Computed values

Calculations on the copper impurity atom on the (111) facet of cubic Rh (space group Fm-3m) (close-packed B step (triangular riser) of the non-reconstructed (332) vicinal face, 12.3 Å terrace width, Cu line density 1 per 8.0 Å of step) with r²SCAN+rVV10 on rescaled PBEsol geometries (remark: this method missed its lab check; run without spin, though the metal is nearly magnetic) yield an E_terrace − E_step (total energies at the most stable site of each kind, positive if the step is preferred) of 0.23 eV, a change in step formation energy per unit length when Cu moves from a terrace site to a step site of -29 meV/Å, a log₁₀(θ_step/θ_terrace) for the most favorable step and terrace sites in the dilute Boltzmann limit at 25 °C of 3.9, a log₁₀(θ_step/θ_terrace) for the most favorable step and terrace sites in the dilute Boltzmann limit at 200 °C of 2.5 and a log₁₀(θ_step/θ_terrace) for the most favorable step and terrace sites in the dilute Boltzmann limit at 400 °C of 1.7.